First-principles data

Calculations on chalcopyrite BeSiP₂ (anion: P) with r2SCAN meta-GGA yield a hydrolysis energy (forming PH₃) of -1.91 eV per H₂O.